Computed values

Compound & System & Method & Remark & Result \\
\hline
MoO2Br2* → MoO2Br* + Br* on Mo(321) precovered with 16.2 B/nm² & periodic surface cell of 1.11 square nanometres & rev-vdW-DF2 & this method missed its lab check on clean surfaces' barriers; it may split as it lands; the search may have missed a lower arrangement of the layer & forward activation barrier from the adsorbed reactant 0.31 eV \\
the reaction H2* → 2 H* on Ru(0001) precovered with 2.9 PF3 per nm² & 1.02 nm² cell & r2SCAN+rVV10//rev-vdW-DF2 & the same calculation in rev-vdW-DF2 missed its lab check on clean surfaces' barriers & forward activation barrier from the adsorbed reactant 0.02 eV; activation barrier for the back reaction starting from separately adsorbed products 0.66 eV; transition-state energy relative to the gas-phase reactant -0.67 eV; coverage-induced shift of the transition-state energy from its clean-surface value, both relative to the gas phase 0.00 eV \\
the reaction cyclo[CH(O)CHCHCHCHCH]* → C6H6* + O* on Ir(100) & - & optB88-vdW//rev-vdW-DF2 & the same calculation in rev-vdW-DF2 missed its lab check & forward activation barrier from the adsorbed reactant 0.24 eV \\
surface reaction CH3O_ads → CH3_ads + O_ads on CoSi2(110), Co/Si termination & - & r2SCAN+rVV10//rev-vdW-DF2 & the same calculation in rev-vdW-DF2 missed its lab check & forward activation barrier from the adsorbed reactant 1.23 eV \\